HfLiS6ScZr in C2, no. 5 by r2SCAN+rVV10 => cell volume per atom 21.2 Å³ per atom